Simulation summary

TaPtSe4 (C2/c, No. 15) by PET-OMat-S (machine-learned potential) (remark: doubtful: it includes the strain energy of another functional's geometry) → relative energy taking the P-3m1 atomic ordering with 0% unlike-species pairs as zero 89.55 meV atom⁻¹
ScTiPbN (P-6m2, No. 187) by TM (remark: doubtful: it includes the strain energy of another functional's geometry) → relative energy taking the P-3m1 atomic ordering with 0% unlike-species pairs as zero 13.88 meV atom⁻¹
TiNbAlC (P-3m1, No. 164), P-3m1 order with 17% unlike pairs by SevenNet-0 (machine-learned potential) → relative energy taking the P-3m1 atomic ordering with 0% unlike-species pairs as zero -12.53 meV atom⁻¹
ZrTaGaC (P6_3mc, No. 186) by DFT-r2SCAN (remark: doubtful) → relative energy taking the P-3m1 atomic ordering with 0% unlike-species pairs as zero -38.62 meV atom⁻¹
ordered GaTe0.5S0.5 (P-3m1, No. 164), P-3m1 order with 17% unlike pairs by vdW-DF3-opt1 (remark: doubtful: it includes the strain energy of another functional's geometry) → relative energy taking the P-3m1 atomic ordering with 0% unlike-species pairs as zero -0.137 meV atom⁻¹